With ωB97X-D3(BJ), we obtain for gaseous RuBr2(CO)3⁺ (doublet, cation of: dibromotricarbonylruthenium) a smallest angle subtended at ruthenium by two bonded carbon atoms of 90 ° and a ∠(C–Ru–C)_max of 94 °.